| crystal | space group | case | method | remark | result |
|---|---|---|---|---|---|
| pseudomorphic Hf on TiN(111), with a full layer of O in the places of the next N | - | - | r2SCAN+rVV10 | - | biaxial misfit strain (positive if stretched) (against its own hcp (0001)) -6.3 % |
| formation of the CFClBr⁺/I⁻ ion pair in electron collisions with free CFClBrI molecules | - | - | B2GP-PLYP-D3(BJ)//ωB97X-D3(BJ) | not checked against measurements | thermochemical threshold energy at 0 K 6.98 eV |
| adsorbed CH3N(C)CH3 on Rh(111) | - | - | rev-vdW-DF2 | - | shortest bond from adsorbate C to surface Rh 1.99 Å; longest C-N bond length within the adsorbate 1.46 Å |
| α-cristobalite SiO2(101) with 4.9 single silanols per nm² | - | reaction O-H* + SiH3(NMe2) → O-SiH3* + HNMe2 (first ligand exchange), 1.63 nm² cell | transition-state theory on HSE06-D3(BJ)//r2SCAN+rVV10 with a CCSD(T) cluster correction | r2SCAN+rVV10 missed its lab check on barriers | log10 of the rate of crossing the barrier in s⁻¹ (from the gas at 1 Torr, per free site, 100 °C) 3.5; log10 of the rate of crossing the barrier in s⁻¹ (from the gas at 1 Torr, per free site, 200 °C) 2.7; log10 of the rate of crossing the barrier in s⁻¹ (from the gas at 1 Torr, per free site, 300 °C) 2.3; log10 of the rate of crossing the barrier in s⁻¹ (from the gas at 1 Torr, per free site, 400 °C) 1.9; log10 of the rate constant of crossing the barrier in s⁻¹ (from the adsorbed state, 100 °C) 5.9; log10 of the rate constant of crossing the barrier in s⁻¹ (from the adsorbed state, 200 °C) 7.0 |
| a free-standing (0001) film of 6 cation layers cut from α (corundum, R-3c) Ga2O3 | - | indexed on a 5.0 × 5.0 × 13.4 Å cell, with 1 HF taken up on each face per 22 Å² cell | r2SCAN+rVV10 | not checked against measurements | change from the bulk in the spacing between cation layers 1 and 2 (counted from the surface, mean of both faces) -7.9 %; change from the bulk in the spacing between cation layers 2 and 3 (counted from the surface, mean of both faces) 2.2 %; change from the bulk in the spacing between cation layers 3 and 4 (counted from the surface, mean of both faces) -0.2 % |
| pseudomorphic Ti on Hf(0001) | - | - | r2SCAN+rVV10 | this method missed its lab check on wetting; the slab's magnetism may be an artefact | energy per atom to add monolayer 1 from the unstrained bulk metal (negative if it wets) 0.08 eV; energy per atom to add monolayer 2 from the unstrained bulk metal 0.12 eV; energy per atom to add monolayer 3 from the unstrained bulk metal 0.16 eV; change in surface energy from the first monolayer, against the bulk metal 0.15 J/m²; binding energy per atom of the first monolayer against free atoms (positive if bound) 4.79 eV; energy per atom to bury the first monolayer under the substrate's top layer 0.05 eV |
| the reaction Ir(Cp)* + O* → Ir(cyclo[CCHCHCHCH])* + OH* on Ir(211) | - | - | rev-vdW-DF2 | - | C-H distance in the transition state (breaking bond) 1.42 Å; H-O distance in the transition state (forming bond) 1.18 Å; magnitude of the transition state's imaginary frequency (rigid slab) 1220 cm-1; net Bader charge on the adsorbate in the transition state -0.47 e; zero-point correction to the forward barrier -0.11 eV |
| ordered Hf0.5Zr0.5O2 | #7 | substitutional copper on the hafnium site (Cu_Hf), spin magnetic moments of 3 and 4 μB in charge states +2 and +1, respectively, metastable in charge state +2 | HISS | the same atoms are lower as another defect; may be a broken-symmetry spin state; one charge is never the lowest (negative U); the spin is unsure | mass-weighted displacement ΔQ between the charge states (+2/+1) 3.45 amu^½ Å; largest displacement of an atom between the charge states (+2/+1) 0.17 Å |
| the gas-phase reaction MoCl4(NCMe)2 + H2 → MoHCl3(NCMe)2 + HCl | - | NCMe: acetonitrile | transition-state theory on PBE0-D3(BJ) | not checked against measurements; oxidative addition wasn't searched | log10 of the rate per molecule in s⁻¹ under 100 Pa of the co-reactant (200 °C) -10.1; log10 of the rate per molecule in s⁻¹ under 100 Pa of the co-reactant (300 °C) -7.6; log10 of the rate per molecule in s⁻¹ under 100 Pa of the co-reactant (400 °C) -5.9 |
| PH2 on the Al/Ni-terminated (110) surface of NiAl | - | - | r2SCAN+rVV10//rev-vdW-DF2 | the same calculation in rev-vdW-DF2 missed its lab check | formation energy (against PH3(g) and H2(g)) -1.20 eV |
| a-InGaZnO (In:Ga:Zn = 1:3:2) | - | In atom (bonded to 6 O; to 5 O without the defect; 2.30 Å from the defect) at an O vacancy (charge +2; the missing O was bonded to 2 In, 1 Ga and 1 Zn; nearest metals Ga at 2.1 Å, In at 2.3 Å, Zn at 2.5 Å, In at 2.7 Å and Ga at 3.6 Å) | r2SCAN meta-GGA | such values missed their lab check, which had only other elements; a learned potential made the glass; includes a lasting rearrangement of the glass; the sign means little, as η is near 1 | quadrupole coupling C_Q of ¹¹⁵In -249 MHz; field-gradient asymmetry η 0.96 |
| rhombohedral BaTiO3 | - | substitutional gallium on the barium site (Ga_Ba) | DD-RSH-CAM | this method missed its lab check | highest stable charge 1 e; lowest stable charge -1 e |
| single Pt atom on freestanding GaSe monolayer with one Se vacancy in the top Se layer | - | - | HSE06+rVV10 on r2SCAN+rVV10 geometries | the same calculation in r2SCAN+rVV10 missed its lab check | binding energy (at its deepest site, against the free atom, positive if bound) 7.31 eV |
| SiMe3(NMe2) adsorbed on Si(110), with one H on each top Si atom | - | associative (non-dissociative) adsorption at 0.80 nm⁻² | r2SCAN+rVV10 | - | shortest nonbonded distance from adsorbate H to surface H 2.29 Å |
| SiO2 layer on Si(001) (model no. 2) | - | Si dangling bond (backed by three Si, a centre of the Pb family) near the interface, 1.2 Å into the Si from interface 2, total charge 0, reaction: Si-H + HF → Si-F + H2 | r2SCAN+rVV10 | one path at one site in one model; not checked against measurements | forward barrier 1.57 eV |
| gaseous [NbF5]2 | - | name: niobium pentafluoride dimer | ωB97M-V//ωB97X-D3(BJ) | - | Nb 4d share of the extra electron's orbital in the relaxed anion 72 %; F 2p share of the extra electron's orbital in the relaxed anion 19 %; share of the extra electron's orbital in the relaxed anion that lies outside the free atoms' occupied shells 9 %; root-mean-square radius of the extra electron's orbital in the relaxed anion 1.3 Å |
| the gas-phase reaction ZnH(tBu) → Zn + isobutane | - | - | ωB97M-V//PBE0-D3(BJ) | not checked against measurements | reaction enthalpy at 298 K -60.8 kJ/mol; Gibbs energy of reaction at 298 K and 1 bar -94 kJ/mol; Gibbs energy of reaction at 500 K and 1 bar -116 kJ/mol; Gibbs energy of reaction at 700 K and 1 bar -137 kJ/mol |
| dissociative electron attachment to gas-phase MgH(OH) producing MgH⁻ and OH | - | - | B2GP-PLYP-D3(BJ)//ωB97X-D3(BJ) | not checked against measurements | thermochemical threshold energy at 0 K 4.02 eV |
| Ta5Ge3 | #140 | relaxed using the r2SCAN functional | PBEsol + Boltzmann transport with a constant relaxation time | the same calculation in r2SCAN missed its lab check on Hall coefficients for a constant mean free path; the mean Hall coefficient's sign depends on the scattering that is assumed | ordinary weak-field Hall coefficient at 295 K (negative if electron-like) (field along a) -9.11 ×10⁻¹⁰ m³/C; ordinary weak-field Hall coefficient at 295 K (negative if electron-like) (field along c) 5.64 ×10⁻¹⁰ m³/C; ordinary weak-field Hall coefficient at 295 K (negative if electron-like) (averaged over directions) -4.20 ×10⁻¹⁰ m³/C |
| gas-phase dissociative electron attachment e⁻ + acnac → CH3CCHC(O)CH3⁻ + NMe | - | parent molecule: the neutral radical of the 4-methylamino-3-penten-2-onato ligand | CCSD(T)//ωB97X-D3(BJ) | not checked against measurements | thermochemical threshold energy at 0 K 2.57 eV |
| the gas-phase dissociative ionization e⁻ + SbHF → SbH⁺ + F + 2 e⁻ | - | - | PBE0-D3(BJ)//ωB97X-D3(BJ) | not checked against measurements | thermochemical threshold energy at 0 K 12.81 eV |
| polar orthorhombic (Pca21) ZrO2 with Ca on 3.12% of the cation sites and Ta on 6.25% of the cation sites | - | stress-free, one quasi-random Zr29Ta2CaO64 cell, uniform polarization reversal with the polar and spacer layers swapping roles | r2SCAN+rVV10 | the band's highest image may be no saddle; another path to the same state is lower | volume per cation site (at the transition state) 36.61 Å³; calculated band gap (at the transition state) 4.67 eV |
| gas-phase reaction Cr(acac)3 + HF → CrF(acac)2 + Hacac | - | acac: acetylacetonato | ωB97M-V//PBE0-D3(BJ) | not checked against measurements | reaction enthalpy at 298 K 82.6 kJ/mol; Gibbs energy of reaction at 298 K and 1 bar 61 kJ/mol; Gibbs energy of reaction at 500 K and 1 bar 46 kJ/mol; Gibbs energy of reaction at 700 K and 1 bar 31 kJ/mol |
| C | #227 | substitutional silicon (Si_C), charge-neutral | HSE06 (partly with r2SCAN force constants) + T-matrix and Boltzmann transport | the same calculation in r2SCAN missed its lab check | threshold defect concentration (lowering the lattice thermal conductivity at 300 K by 10%) 2.5e+18 cm⁻³; threshold defect concentration (lowering the lattice thermal conductivity at 300 K by 50%) 4.8e+19 cm⁻³ |
| gas-phase dissociative ionization e⁻ + SiH3(nBu) → SiH2(nBu) + H⁺ + 2 e⁻ | - | - | ωB97M-V//ωB97X-D3(BJ) | not checked against measurements | thermochemical threshold energy at 0 K 17.43 eV |
| GaN with 33.3% cation-site Y doping in the layered-hexagonal (h-BN-type) phase, layers held planar | - | epitaxial constraint: wurtzite-phase (0001), biaxial strain -2%, single quasirandom configuration, Ga32Y16N48 | GGA-PBEsol | not checked against measurements | lattice constant a 3.329 Å; lattice constant c 5.607 Å |
| low-density amorphous InGaZnO4 (4.75 g/cm³) | - | O atom (bonded to 1 In, 1 Ga and 1 Zn; 3.76 Å from the defect) at an O vacancy holding one H (charge -1; as H on metal; the missing O was bonded to 3 In; nearest metals In at 2.0 Å, In at 2.6 Å, In at 2.9 Å, Zn at 3.1 Å and In at 3.6 Å) | HSE06 on r2SCAN geometries | such values missed their lab check; a learned potential made the glass; metals trap two of the electrons, and in HSE06 such forms are almost never as stable as charge +1 | quadrupole coupling C_Q of ¹⁷O 5.23 MHz |
| (Gd, Sc)-codoped Hf0.5Zr0.5O2 in the antipolar Pbca structure (3.12% and 3.12% cation substitution, respectively, with compensating vacancies at 1.56% of O sites) | - | relaxed lattice parameters and positions (zero stress), one Hf15Zr15GdScO63 SQS, no configurational averaging | HSE06 on r2SCAN+rVV10 geometries | not checked against measurements | energy relative to the polar Pca21 phase -8.3 meV per formula unit |
| gas-phase abstraction Ru(C6H6)(chd) + CH3 → Ru(cyclo[CH2CHCHCHCHCH])(C6H6) + CH4 | - | chd: 1,3-cyclohexadiene | transition-state theory with Eckart tunneling on r2SCAN-D4//ωB97X-D3(BJ) | not checked against measurements | log10 of the rate constant in cm³ molecule⁻¹ s⁻¹ (100 °C, high-pressure limit) -16.1; log10 of the rate constant in cm³ molecule⁻¹ s⁻¹ (200 °C, high-pressure limit) -15.6; log10 of the rate constant in cm³ molecule⁻¹ s⁻¹ (300 °C, high-pressure limit) -15.3; log10 of the rate constant in cm³ molecule⁻¹ s⁻¹ (400 °C, high-pressure limit) -15.0 |
| the reaction MoNBr* → MoN* + Br* on Mo/N-terminated β-Mo2N(001) | - | - | harmonic transition-state theory on r2SCAN+rVV10//rev-vdW-DF2 | the same calculation in rev-vdW-DF2 missed its lab check on barriers; the saddle has no imaginary mode on a rigid slab | log10 of the forward rate constant in s⁻¹ (200 °C) 4.3; log10 of the forward rate constant in s⁻¹ (300 °C) 5.8; log10 of the forward rate constant in s⁻¹ (400 °C) 6.8; log10 of the backward rate constant in s⁻¹ (300 °C, per site at unit coverages) 9.9 |
| ZrCl4/monolayer WSe2, freestanding | - | associative (non-dissociative) adsorption at 0.66 nm⁻² | rev-vdW-DF2//r2SCAN+rVV10 | not checked against measurements | adsorption energy (negative if bound) -0.41 eV |
| Ba-substituted m-phase HfO2 (P21/c) with a Ba cation fraction of 6.25% and a compensating O-vacancy fraction of 3.12% | - | relaxed lattice parameters and positions (zero stress), one Hf30Ba2O62 SQS, no configurational averaging | GGA-PBEsol | - | mean static permittivity (at fixed strain) 19.3; lowest principal static permittivity (at fixed strain) 16.4; middle principal static permittivity (at fixed strain) 19.3; highest principal static permittivity (at fixed strain) 22.2 |